Relaxed structures from a DFT study of Bi at the Σ13 (431)[-111] symmetric tilt grain boundary in bcc Mo

They can include metastable forms and reference structures, such as a clean host or a free molecule. Learned potentials proposed many of the starting structures, and made any amorphous part.

A periodic cell (BiMo159), relaxed in r2SCAN with the first 24 atoms held:
160
Lattice="10.9146 0 0 -4.5478 9.2756 0 0 0 25.2111" pbc="T T T"
Mo 1.447 1.663 0.618
Mo 4.175 1.663 0.618
Mo 6.904 1.663 0.618
Mo 9.633 1.663 0.618
Mo -2.049 4.208 0.898
Mo 0.68 4.208 0.898
Mo 3.409 4.208 0.898
Mo 6.138 4.208 0.898
Mo -2.865 6.838 1.715
Mo -0.137 6.838 1.715
Mo 2.592 6.838 1.715
Mo 5.321 6.838 1.715
Mo -0.591 2.2 23.496
Mo 2.138 2.2 23.496
Mo 4.866 2.2 23.496
Mo 7.595 2.2 23.496
Mo -4.323 8.845 24.313
Mo -1.594 8.845 24.313
Mo 1.135 8.845 24.313
Mo 3.864 8.845 24.313
Mo -0.827 6.301 24.593
Mo 1.902 6.301 24.593
Mo 4.63 6.301 24.593
Mo 7.359 6.301 24.593
Mo -3.899 9.244 2.331
Mo -1.165 9.241 2.328
Mo 1.559 9.244 2.326
Mo 4.287 9.238 2.319
Mo -0.269 2.516 2.94
Mo 2.462 2.515 2.938
Mo 5.19 2.516 2.939
Mo 7.918 2.517 2.941
Mo -1.128 4.976 3.452
Mo 1.603 4.976 3.455
Mo 4.328 4.974 3.457
Mo 7.058 4.976 3.451
Mo -2.059 7.478 4.154
Mo 0.674 7.475 4.157
Mo 3.403 7.485 4.152
Mo 6.128 7.478 4.159
Mo 1.581 0.705 4.763
Mo 4.296 0.709 4.78
Mo 7.034 0.706 4.767
Mo 9.759 0.707 4.764
Mo 0.653 3.213 5.355
Mo 3.388 3.208 5.363
Mo 6.109 3.21 5.37
Mo 8.831 3.213 5.363
Mo -0.236 5.706 5.96
Mo 2.502 5.696 5.967
Mo 5.226 5.694 5.965
Mo 7.963 5.69 5.971
Mo -3.894 8.192 6.62
Mo -1.155 8.2 6.623
Mo 1.568 8.202 6.63
Mo 4.287 8.197 6.632
Mo -0.258 1.399 7.143
Mo 2.504 1.42 7.231
Mo 5.24 1.416 7.218
Mo 7.942 1.411 7.213
Mo -1.149 3.921 7.826
Mo 4.323 3.922 7.828
Mo 7.031 3.928 7.824
Mo 1.606 3.984 7.779
Mo -2.061 6.422 8.442
Mo 0.672 6.439 8.444
Mo 3.413 6.438 8.45
Mo 6.123 6.413 8.444
Mo -2.95 8.819 9.127
Mo -0.238 8.919 9.142
Mo 2.461 8.917 9.15
Mo 5.187 8.915 9.166
Bi 0.68 2.087 9.701
Mo 3.502 2.107 9.674
Mo 6.154 2.107 9.663
Mo 8.796 2.096 9.655
Mo -0.236 4.739 10.287
Mo 2.537 4.677 10.283
Mo 5.258 4.657 10.284
Mo 7.962 4.66 10.28
Mo 4.202 7.046 10.902
Mo 6.948 7.037 10.908
Mo -1.24 7.061 10.914
Mo 1.493 7.08 10.906
Mo 2.503 0.398 11.69
Mo 5.215 0.406 11.717
Mo 7.924 0.411 11.726
Mo 10.611 0.356 11.812
Mo -0.982 2.975 11.996
Mo 4.483 2.971 12.014
Mo 7.185 2.965 12.002
Mo 1.809 3.008 12.074
Mo -3.265 7.596 13.238
Mo -0.549 7.626 13.242
Mo 2.185 7.61 13.241
Mo 4.911 7.601 13.244
Mo 0.214 5.073 13.529
Mo 2.954 5.059 13.539
Mo 5.682 5.057 13.525
Mo 8.421 5.056 13.514
Mo 6.507 2.433 14.34
Mo 9.235 2.433 14.313
Mo 1.05 2.442 14.354
Mo 3.78 2.438 14.354
Mo 2.066 0.032 14.945
Mo 4.8 0.036 14.96
Mo 7.527 0.027 14.951
Mo 10.254 0.028 14.951
Mo -1.562 6.757 15.564
Mo 1.164 6.758 15.562
Mo 3.895 6.757 15.567
Mo 6.627 6.753 15.559
Mo -0.705 4.297 16.073
Mo 2.025 4.299 16.083
Mo 4.757 4.296 16.081
Mo 7.488 4.294 16.073
Mo 0.219 1.79 16.782
Mo 2.955 1.792 16.785
Mo 5.687 1.793 16.784
Mo 8.414 1.79 16.778
Mo -3.406 8.565 17.39
Mo -0.679 8.566 17.393
Mo 2.05 8.565 17.396
Mo 4.78 8.563 17.392
Mo -2.485 6.06 17.993
Mo 0.243 6.062 17.993
Mo 2.971 6.062 17.995
Mo 5.702 6.061 17.993
Mo -1.606 3.574 18.584
Mo 1.122 3.575 18.585
Mo 3.853 3.574 18.586
Mo 6.582 3.575 18.585
Mo 2.056 1.061 19.253
Mo 4.787 1.062 19.254
Mo 7.516 1.062 19.253
Mo 10.245 1.062 19.253
Mo -1.611 7.85 19.843
Mo 6.575 7.849 19.843
Mo 1.118 7.85 19.844
Mo 3.847 7.85 19.843
Mo -0.689 5.347 20.444
Mo 2.039 5.347 20.445
Mo 4.768 5.346 20.445
Mo 7.497 5.347 20.445
Mo 0.226 2.844 21.058
Mo 2.955 2.843 21.058
Mo 5.684 2.843 21.057
Mo 8.412 2.843 21.058
Mo 1.155 0.339 21.761
Mo 3.883 0.338 21.761
Mo 6.612 0.339 21.762
Mo 9.341 0.339 21.761
Mo -2.537 7.156 22.273
Mo 0.191 7.156 22.274
Mo 2.921 7.156 22.272
Mo 5.649 7.156 22.273
Mo -1.617 4.606 22.887
Mo 1.113 4.605 22.887
Mo 3.841 4.605 22.886
Mo 6.569 4.605 22.887

A slab (BiMo160), relaxed in r2SCAN with the first 24 atoms held:
161
Lattice="10.9146 0 0 -4.5478 9.2756 0 0 0 36.94" pbc="T T F"
Mo -0.585 2.224 16.757
Mo 2.144 2.224 16.757
Mo 4.873 2.224 16.757
Mo 7.601 2.224 16.757
Mo -4.319 8.871 17.565
Mo -1.59 8.871 17.565
Mo 1.139 8.871 17.565
Mo 3.868 8.871 17.565
Mo -0.819 6.332 17.856
Mo 1.911 6.332 17.856
Mo 4.639 6.332 17.856
Mo 7.368 6.332 17.856
Mo 1.452 1.682 19.084
Mo 4.18 1.682 19.084
Mo 6.909 1.682 19.084
Mo 9.638 1.682 19.084
Mo -2.052 4.222 19.363
Mo 0.677 4.222 19.363
Mo 3.405 4.222 19.363
Mo 6.134 4.222 19.363
Mo -2.862 6.845 20.187
Mo -0.134 6.845 20.187
Mo 2.595 6.845 20.187
Mo 5.324 6.845 20.187
Mo -3.422 7.448 6.495
Mo -0.693 7.448 6.495
Mo 2.035 7.448 6.495
Mo 4.764 7.448 6.495
Mo 0.18 5.028 7.017
Mo 2.909 5.029 7.017
Mo 5.637 5.028 7.017
Mo 8.366 5.028 7.017
Mo 1.141 2.527 7.618
Mo 3.87 2.527 7.618
Mo 6.599 2.527 7.618
Mo 9.327 2.527 7.618
Mo 2.034 0.052 8.11
Mo 4.762 0.052 8.11
Mo 7.491 0.052 8.11
Mo 10.219 0.052 8.11
Mo -1.567 6.813 8.769
Mo 1.161 6.813 8.77
Mo 3.89 6.814 8.769
Mo 6.619 6.813 8.769
Mo -0.68 4.311 9.372
Mo 2.049 4.311 9.372
Mo 4.778 4.311 9.372
Mo 7.506 4.311 9.372
Mo 0.263 1.812 9.998
Mo 2.992 1.812 9.998
Mo 5.721 1.812 9.998
Mo 8.449 1.812 9.998
Mo -3.395 8.61 10.602
Mo -0.666 8.61 10.602
Mo 2.063 8.61 10.602
Mo 4.791 8.61 10.602
Mo -2.492 6.097 11.256
Mo 0.236 6.097 11.256
Mo 2.965 6.097 11.256
Mo 5.694 6.097 11.256
Mo -1.598 3.587 11.849
Mo 1.131 3.587 11.849
Mo 3.86 3.587 11.849
Mo 6.588 3.587 11.849
Mo 2.063 1.083 12.498
Mo 4.792 1.083 12.498
Mo 7.52 1.083 12.498
Mo 10.249 1.083 12.498
Mo -1.613 7.886 13.09
Mo 1.115 7.886 13.09
Mo 3.844 7.886 13.09
Mo 6.573 7.886 13.09
Mo -0.674 5.38 13.701
Mo 2.054 5.38 13.701
Mo 4.783 5.38 13.701
Mo 7.512 5.38 13.701
Mo 0.237 2.874 14.312
Mo 2.966 2.874 14.312
Mo 5.694 2.874 14.312
Mo 8.423 2.874 14.312
Mo 1.164 0.369 15.007
Mo 3.892 0.369 15.008
Mo 6.621 0.369 15.008
Mo 9.35 0.369 15.008
Mo -2.529 7.183 15.521
Mo 0.199 7.182 15.522
Mo 2.928 7.183 15.521
Mo 5.657 7.183 15.522
Mo -1.609 4.632 16.149
Mo 1.12 4.632 16.148
Mo 3.848 4.632 16.148
Mo 6.577 4.632 16.149
Mo -3.889 9.256 20.793
Mo -1.16 9.255 20.793
Mo 1.568 9.256 20.793
Mo 4.296 9.256 20.794
Mo -0.262 2.532 21.417
Mo 2.468 2.531 21.416
Mo 5.195 2.533 21.417
Mo 7.923 2.532 21.414
Mo -1.116 4.991 21.93
Mo 1.613 4.992 21.933
Mo 4.341 4.991 21.931
Mo 7.07 4.991 21.93
Mo -2.043 7.497 22.63
Mo 0.685 7.496 22.63
Mo 3.413 7.496 22.63
Mo 6.141 7.496 22.628
Mo 1.591 0.727 23.24
Mo 4.32 0.726 23.238
Mo 7.048 0.726 23.238
Mo 9.777 0.728 23.238
Mo 0.66 3.232 23.844
Mo 3.383 3.233 23.85
Mo 8.839 3.235 23.849
Mo 6.109 3.233 23.851
Mo -0.216 5.707 24.442
Mo 2.512 5.704 24.446
Mo 5.237 5.706 24.443
Mo 7.964 5.71 24.436
Mo -3.877 8.21 25.09
Mo -1.15 8.211 25.093
Mo 1.578 8.21 25.095
Mo 4.312 8.21 25.09
Mo -0.22 1.443 25.688
Mo 2.505 1.444 25.685
Mo 5.229 1.448 25.681
Mo 7.958 1.441 25.688
Mo -1.138 3.946 26.308
Mo 1.602 3.959 26.344
Mo 7.049 3.96 26.337
Mo 4.32 3.961 26.351
Mo -2.018 6.438 26.942
Mo 0.713 6.437 26.936
Mo 3.435 6.443 26.948
Mo 6.164 6.439 26.938
Mo 2.51 8.958 27.55
Mo -2.951 8.921 27.575
Mo -0.226 8.93 27.573
Mo 5.229 8.938 27.572
Mo 0.701 2.144 28.168
Mo 3.425 2.154 28.17
Mo 6.154 2.159 28.17
Mo 8.882 2.163 28.164
Mo -0.281 4.646 28.749
Mo 5.192 4.673 28.838
Mo 7.92 4.67 28.805
Mo 2.492 4.686 28.892
Mo 7.047 7.14 29.317
Mo 1.609 7.176 29.346
Mo 4.32 7.164 29.326
Mo -1.148 7.133 29.38
Mo 2.474 0.312 29.941
Mo 5.171 0.376 29.924
Mo 7.921 0.394 29.92
Mo 10.639 0.416 29.932
Mo 1.625 2.763 30.447
Mo 7.058 2.81 30.441
Mo 4.284 2.778 30.46
Mo -1.177 2.852 30.476
Bi 0.606 5.36 31.41

A slab (BiMo159), relaxed in r2SCAN with the first 24 atoms held:
160
Lattice="10.9146 0 0 -4.5478 9.2756 0 0 0 36.94" pbc="T T F"
Mo -0.585 2.224 16.757
Mo 2.144 2.224 16.757
Mo 4.873 2.224 16.757
Mo 7.601 2.224 16.757
Mo -4.319 8.871 17.565
Mo -1.59 8.871 17.565
Mo 1.139 8.871 17.565
Mo 3.868 8.871 17.565
Mo -0.819 6.332 17.856
Mo 1.911 6.332 17.856
Mo 4.639 6.332 17.856
Mo 7.368 6.332 17.856
Mo 1.452 1.682 19.084
Mo 4.18 1.682 19.084
Mo 6.909 1.682 19.084
Mo 9.638 1.682 19.084
Mo -2.052 4.222 19.363
Mo 0.677 4.222 19.363
Mo 3.405 4.222 19.363
Mo 6.134 4.222 19.363
Mo -2.862 6.845 20.187
Mo -0.134 6.845 20.187
Mo 2.595 6.845 20.187
Mo 5.324 6.845 20.187
Mo -3.422 7.448 6.495
Mo -0.693 7.448 6.495
Mo 2.036 7.448 6.495
Mo 4.764 7.448 6.495
Mo 0.18 5.028 7.017
Mo 2.908 5.028 7.018
Mo 5.637 5.028 7.017
Mo 8.365 5.028 7.018
Mo 1.141 2.527 7.618
Mo 3.87 2.526 7.618
Mo 6.598 2.526 7.618
Mo 9.327 2.526 7.618
Mo 2.033 0.052 8.11
Mo 4.762 0.052 8.11
Mo 7.491 0.052 8.11
Mo 10.219 0.052 8.11
Mo -1.567 6.813 8.77
Mo 1.161 6.813 8.769
Mo 3.89 6.813 8.769
Mo 6.619 6.813 8.769
Mo -0.68 4.311 9.372
Mo 2.049 4.311 9.372
Mo 4.777 4.311 9.372
Mo 7.506 4.311 9.372
Mo 0.263 1.812 9.998
Mo 2.992 1.812 9.998
Mo 5.721 1.812 9.998
Mo 8.449 1.812 9.998
Mo -3.395 8.609 10.602
Mo -0.666 8.609 10.602
Mo 2.062 8.609 10.602
Mo 4.791 8.609 10.602
Mo -2.492 6.097 11.256
Mo 0.236 6.097 11.256
Mo 2.965 6.097 11.256
Mo 5.694 6.097 11.256
Mo -1.598 3.587 11.849
Mo 1.131 3.587 11.849
Mo 3.86 3.587 11.849
Mo 6.588 3.587 11.849
Mo 2.063 1.083 12.498
Mo 4.792 1.083 12.498
Mo 7.52 1.083 12.498
Mo 10.249 1.083 12.498
Mo -1.614 7.886 13.09
Mo 1.115 7.886 13.09
Mo 3.844 7.886 13.09
Mo 6.572 7.886 13.09
Mo -0.674 5.379 13.701
Mo 2.054 5.379 13.701
Mo 4.783 5.379 13.701
Mo 7.512 5.379 13.701
Mo 0.237 2.873 14.312
Mo 2.965 2.873 14.312
Mo 5.694 2.874 14.311
Mo 8.422 2.873 14.312
Mo 1.164 0.369 15.007
Mo 3.893 0.369 15.008
Mo 6.621 0.368 15.008
Mo 9.35 0.369 15.008
Mo -2.529 7.183 15.521
Mo 0.2 7.182 15.521
Mo 2.928 7.183 15.522
Mo 5.657 7.182 15.521
Mo -1.609 4.631 16.148
Mo 1.12 4.632 16.149
Mo 3.849 4.631 16.149
Mo 6.577 4.632 16.149
Mo -3.888 9.255 20.789
Mo -1.165 9.257 20.798
Mo 1.568 9.256 20.794
Mo 4.298 9.257 20.8
Mo -0.262 2.534 21.415
Mo 2.464 2.532 21.417
Mo 5.192 2.532 21.415
Mo 7.923 2.534 21.414
Mo -1.115 4.991 21.931
Mo 1.614 4.992 21.933
Mo 4.341 4.993 21.933
Mo 7.07 4.991 21.933
Mo -2.045 7.497 22.629
Mo 0.685 7.495 22.628
Mo 3.412 7.493 22.626
Mo 6.146 7.495 22.627
Mo 1.583 0.73 23.247
Mo 4.317 0.727 23.241
Mo 7.044 0.728 23.236
Mo 9.774 0.722 23.23
Mo 3.382 3.232 23.848
Mo 6.108 3.232 23.845
Mo 8.843 3.227 23.848
Mo 0.653 3.233 23.856
Mo -0.22 5.704 24.443
Mo 2.508 5.705 24.448
Mo 5.235 5.706 24.441
Mo 7.967 5.703 24.442
Mo -3.879 8.21 25.096
Mo -1.15 8.207 25.085
Mo 1.581 8.203 25.084
Mo 4.316 8.221 25.083
Mo 2.498 1.446 25.687
Mo 5.226 1.446 25.686
Mo 7.963 1.443 25.678
Mo -0.223 1.453 25.709
Mo -1.128 3.957 26.344
Mo 1.607 3.956 26.338
Mo 4.327 3.958 26.33
Mo 7.054 3.96 26.327
Mo -2.014 6.427 26.95
Mo 0.704 6.431 26.943
Mo 3.445 6.442 26.938
Mo 6.162 6.44 26.939
Mo -2.951 8.924 27.569
Mo -0.231 8.924 27.55
Mo 2.496 8.927 27.552
Mo 5.233 8.945 27.586
Mo 0.677 2.163 28.171
Mo 3.4 2.156 28.172
Mo 6.146 2.156 28.156
Mo 8.842 2.158 28.16
Mo -0.225 4.64 28.822
Mo 2.501 4.701 28.807
Mo 5.212 4.667 28.82
Mo 7.926 4.678 28.823
Mo -1.146 7.14 29.331
Mo 1.58 7.152 29.312
Mo 4.33 7.176 29.323
Mo 7.033 7.15 29.311
Mo 2.497 0.315 29.879
Mo 5.201 0.355 29.903
Mo 7.887 0.388 29.926
Mo 10.668 0.407 29.919
Mo -1.324 2.82 30.431
Mo 4.299 2.783 30.401
Mo 6.987 2.792 30.457
Bi 1.458 2.938 31.066

A slab (BiMo160), relaxed in r2SCAN with the first 24 atoms held:
161
Lattice="10.9146 0 0 -4.5478 9.2756 0 0 0 36.94" pbc="T T F"
Mo -0.585 2.224 16.757
Mo 2.144 2.224 16.757
Mo 4.873 2.224 16.757
Mo 7.601 2.224 16.757
Mo -4.319 8.871 17.565
Mo -1.59 8.871 17.565
Mo 1.139 8.871 17.565
Mo 3.868 8.871 17.565
Mo -0.819 6.332 17.856
Mo 1.911 6.332 17.856
Mo 4.639 6.332 17.856
Mo 7.368 6.332 17.856
Mo 1.452 1.682 19.084
Mo 4.18 1.682 19.084
Mo 6.909 1.682 19.084
Mo 9.638 1.682 19.084
Mo -2.052 4.222 19.363
Mo 0.677 4.222 19.363
Mo 3.405 4.222 19.363
Mo 6.134 4.222 19.363
Mo -2.862 6.845 20.187
Mo -0.134 6.845 20.187
Mo 2.595 6.845 20.187
Mo 5.324 6.845 20.187
Mo -3.421 7.451 6.495
Mo -0.692 7.451 6.495
Mo 2.037 7.451 6.495
Mo 4.766 7.451 6.495
Mo 0.181 5.032 7.017
Mo 2.91 5.032 7.017
Mo 5.639 5.032 7.017
Mo 8.367 5.032 7.017
Mo 1.143 2.53 7.618
Mo 3.871 2.53 7.618
Mo 6.6 2.53 7.618
Mo 9.329 2.53 7.618
Mo 2.035 0.055 8.109
Mo 4.763 0.055 8.109
Mo 7.492 0.055 8.109
Mo 10.221 0.055 8.109
Mo -1.566 6.817 8.769
Mo 1.162 6.817 8.769
Mo 3.891 6.817 8.769
Mo 6.62 6.817 8.769
Mo -0.679 4.314 9.371
Mo 2.05 4.314 9.371
Mo 4.779 4.314 9.371
Mo 7.507 4.314 9.371
Mo 0.265 1.815 9.998
Mo 2.993 1.815 9.998
Mo 5.722 1.815 9.998
Mo 8.45 1.815 9.998
Mo -3.394 8.613 10.602
Mo -0.665 8.613 10.602
Mo 2.063 8.613 10.602
Mo 4.792 8.613 10.602
Mo -2.491 6.1 11.256
Mo 0.237 6.1 11.256
Mo 2.966 6.1 11.256
Mo 5.695 6.1 11.256
Mo -1.597 3.59 11.849
Mo 1.132 3.59 11.849
Mo 3.861 3.59 11.849
Mo 6.589 3.59 11.849
Mo 2.064 1.086 12.498
Mo 4.793 1.085 12.498
Mo 7.521 1.085 12.498
Mo 10.25 1.085 12.498
Mo -1.613 7.888 13.09
Mo 1.116 7.888 13.09
Mo 3.845 7.888 13.09
Mo 6.573 7.888 13.09
Mo -0.674 5.381 13.701
Mo 2.055 5.381 13.701
Mo 4.784 5.381 13.7
Mo 7.512 5.381 13.7
Mo 0.237 2.875 14.312
Mo 2.966 2.875 14.312
Mo 5.695 2.875 14.312
Mo 8.423 2.875 14.312
Mo 1.164 0.37 15.007
Mo 3.893 0.37 15.007
Mo 6.622 0.37 15.008
Mo 9.35 0.37 15.007
Mo -2.529 7.184 15.521
Mo 0.2 7.184 15.521
Mo 2.929 7.183 15.521
Mo 5.657 7.183 15.521
Mo -1.609 4.633 16.148
Mo 1.12 4.632 16.149
Mo 3.849 4.632 16.149
Mo 6.577 4.632 16.148
Mo -3.891 9.256 20.793
Mo -1.16 9.255 20.793
Mo 1.567 9.255 20.791
Mo 4.296 9.256 20.792
Mo -0.263 2.533 21.415
Mo 2.467 2.533 21.415
Mo 5.195 2.533 21.416
Mo 7.923 2.533 21.415
Mo -1.117 4.992 21.928
Mo 1.612 4.992 21.931
Mo 4.343 4.992 21.929
Mo 7.07 4.992 21.931
Mo -2.044 7.499 22.629
Mo 0.685 7.498 22.63
Mo 3.413 7.499 22.631
Mo 6.141 7.498 22.631
Mo 1.591 0.729 23.235
Mo 4.321 0.73 23.24
Mo 7.048 0.73 23.239
Mo 9.773 0.728 23.24
Mo 0.652 3.236 23.846
Mo 3.382 3.235 23.847
Mo 6.11 3.234 23.849
Mo 8.838 3.236 23.849
Mo -0.216 5.713 24.44
Mo 2.516 5.707 24.437
Mo 5.237 5.707 24.44
Mo 7.966 5.709 24.441
Mo -3.88 8.213 25.088
Mo -1.153 8.219 25.088
Mo 1.58 8.214 25.095
Mo 4.305 8.211 25.097
Mo -0.224 1.444 25.674
Mo 2.502 1.448 25.682
Mo 5.231 1.446 25.689
Mo 7.956 1.445 25.686
Mo -1.136 3.953 26.337
Mo 1.601 3.957 26.33
Mo 4.33 3.959 26.334
Mo 7.049 3.965 26.335
Mo -2.025 6.443 26.937
Mo 0.698 6.43 26.91
Mo 6.157 6.444 26.945
Mo 3.436 6.441 26.951
Mo -2.962 8.939 27.559
Mo -0.229 8.936 27.575
Mo 2.495 8.933 27.574
Mo 5.224 8.94 27.572
Mo 8.892 2.183 28.141
Mo 0.702 2.16 28.169
Mo 3.438 2.16 28.17
Mo 6.159 2.164 28.181
Mo -0.247 4.687 28.805
Mo 2.479 4.663 28.815
Mo 5.199 4.685 28.826
Mo 7.931 4.68 28.825
Mo 1.541 7.101 29.314
Mo -1.14 7.156 29.314
Mo 7.023 7.17 29.317
Mo 4.322 7.137 29.395
Mo 2.457 0.379 29.917
Mo 7.964 0.444 29.939
Mo 10.645 0.371 29.927
Mo 5.168 0.384 29.992
Mo -1.164 2.814 30.422
Mo 1.572 2.8 30.44
Mo 7.03 2.823 30.448
Mo 4.299 2.808 30.452
Bi 2.475 7.913 31.839

A slab (BiMo159), relaxed in r2SCAN with the first 24 atoms held:
160
Lattice="10.9146 0 0 -4.5478 9.2756 0 0 0 36.94" pbc="T T F"
Mo -0.585 2.224 16.757
Mo 2.144 2.224 16.757
Mo 4.873 2.224 16.757
Mo 7.601 2.224 16.757
Mo -4.319 8.871 17.565
Mo -1.59 8.871 17.565
Mo 1.139 8.871 17.565
Mo 3.868 8.871 17.565
Mo -0.819 6.332 17.856
Mo 1.911 6.332 17.856
Mo 4.639 6.332 17.856
Mo 7.368 6.332 17.856
Mo 1.452 1.682 19.084
Mo 4.18 1.682 19.084
Mo 6.909 1.682 19.084
Mo 9.638 1.682 19.084
Mo -2.052 4.222 19.363
Mo 0.677 4.222 19.363
Mo 3.405 4.222 19.363
Mo 6.134 4.222 19.363
Mo -2.862 6.845 20.187
Mo -0.134 6.845 20.187
Mo 2.595 6.845 20.187
Mo 5.324 6.845 20.187
Mo -3.42 7.449 6.494
Mo -0.692 7.45 6.494
Mo 2.037 7.45 6.494
Mo 4.766 7.45 6.494
Mo 0.181 5.03 7.017
Mo 2.91 5.03 7.017
Mo 5.638 5.03 7.017
Mo 8.367 5.03 7.017
Mo 1.143 2.528 7.618
Mo 3.871 2.528 7.618
Mo 6.6 2.528 7.618
Mo 9.329 2.528 7.618
Mo 2.035 0.053 8.109
Mo 4.763 0.053 8.109
Mo 7.492 0.053 8.109
Mo 10.221 0.053 8.109
Mo -1.566 6.814 8.769
Mo 1.163 6.815 8.769
Mo 3.891 6.814 8.769
Mo 6.62 6.814 8.769
Mo -0.679 4.312 9.372
Mo 2.05 4.312 9.372
Mo 4.779 4.312 9.372
Mo 7.507 4.312 9.372
Mo 0.265 1.813 9.998
Mo 2.993 1.813 9.998
Mo 5.722 1.813 9.998
Mo 8.45 1.813 9.998
Mo -3.394 8.61 10.601
Mo -0.665 8.611 10.602
Mo 2.064 8.611 10.602
Mo 4.792 8.611 10.602
Mo -2.491 6.098 11.256
Mo 0.237 6.098 11.256
Mo 2.966 6.098 11.257
Mo 5.695 6.098 11.256
Mo -1.597 3.588 11.849
Mo 1.132 3.588 11.849
Mo 3.861 3.588 11.849
Mo 6.589 3.588 11.849
Mo 2.064 1.084 12.498
Mo 4.793 1.084 12.498
Mo 7.521 1.084 12.498
Mo 10.25 1.084 12.498
Mo -1.613 7.887 13.09
Mo 1.116 7.887 13.09
Mo 3.845 7.887 13.09
Mo 6.573 7.887 13.09
Mo -0.674 5.38 13.701
Mo 2.055 5.38 13.701
Mo 4.784 5.38 13.701
Mo 7.513 5.38 13.701
Mo 0.237 2.874 14.312
Mo 2.966 2.874 14.312
Mo 5.694 2.875 14.312
Mo 8.423 2.874 14.312
Mo 1.164 0.37 15.008
Mo 3.893 0.369 15.007
Mo 6.621 0.37 15.007
Mo 9.35 0.369 15.008
Mo -2.529 7.183 15.521
Mo 0.2 7.183 15.521
Mo 2.928 7.183 15.521
Mo 5.657 7.183 15.522
Mo -1.609 4.633 16.15
Mo 1.12 4.632 16.149
Mo 6.578 4.63 16.149
Mo 3.849 4.633 16.151
Mo -3.89 9.255 20.791
Mo -1.162 9.254 20.793
Mo 1.567 9.256 20.79
Mo 4.296 9.255 20.791
Mo -0.264 2.532 21.415
Mo 2.465 2.531 21.416
Mo 5.194 2.533 21.417
Mo 7.923 2.532 21.419
Mo -1.115 4.992 21.93
Mo 1.615 4.991 21.93
Mo 4.341 4.99 21.93
Mo 7.073 4.992 21.928
Mo -2.052 7.502 22.636
Mo 0.688 7.497 22.631
Mo 3.412 7.5 22.627
Mo 6.139 7.494 22.624
Mo 1.591 0.729 23.242
Mo 4.321 0.728 23.237
Mo 7.05 0.728 23.237
Mo 9.784 0.723 23.242
Mo 0.655 3.235 23.846
Mo 8.838 3.236 23.848
Mo 3.382 3.232 23.852
Mo 6.104 3.239 23.852
Mo -0.217 5.708 24.433
Mo 2.52 5.701 24.442
Mo 5.246 5.718 24.436
Mo 7.966 5.709 24.442
Mo -3.87 8.221 25.122
Mo -1.148 8.212 25.085
Mo 1.58 8.215 25.091
Mo 4.312 8.212 25.092
Mo -0.23 1.446 25.68
Mo 2.502 1.448 25.682
Mo 5.23 1.448 25.679
Mo 7.961 1.451 25.675
Mo -1.13 3.958 26.328
Mo 1.599 3.962 26.328
Mo 7.05 3.965 26.339
Mo 4.327 3.952 26.357
Mo -2.011 6.437 26.939
Mo 0.718 6.438 26.923
Mo 3.449 6.435 26.937
Mo 6.164 6.441 26.951
Mo -2.959 8.931 27.565
Mo -0.241 8.941 27.558
Mo 2.504 8.939 27.552
Mo 5.217 8.953 27.578
Mo 6.157 2.146 28.165
Mo 0.704 2.157 28.15
Mo 3.421 2.155 28.176
Mo 8.876 2.181 28.163
Mo -0.24 4.671 28.812
Mo 2.464 4.684 28.833
Mo 7.931 4.687 28.817
Mo 5.204 4.678 28.856
Mo -1.101 7.107 29.28
Mo 1.602 7.151 29.321
Mo 4.311 7.169 29.313
Mo 7.045 7.159 29.329
Mo 5.232 0.331 29.882
Mo 7.913 0.384 29.948
Mo 10.585 0.459 29.928
Mo 4.263 2.76 30.417
Mo 7.021 2.789 30.43
Mo 1.505 2.86 30.401
Mo -1.192 2.844 30.452
Bi 2.427 0.103 30.795
